DFT results

Au5Pd3 (space group Cmmm), (010) slab / RPBE / γ_surf: 0.93 J/m²
hcp Hf, (0001) slab, sites: 1 / RPA, on RPBE's structures / adsorption energy of OH in the random phase approximation: -2.52 eV
Mg2TeSe (space group R3m), Ge on Te's site / r2SCAN+rVV10, against HSE06's band edges / position of the defect's donor level below E_CBM: 2.04 eV / acceptor ionisation energy (E_A − E_V): 1.79 eV / deepest defect level measured from the nearest band edge: 0.84 eV
alpha-OSn (space group P4/nmm) / the single-layer tool (HSE06, on r2SCAN+rVV10's structure) / band gap E_g of an isolated single layer at the HSE06 level: 3.99 eV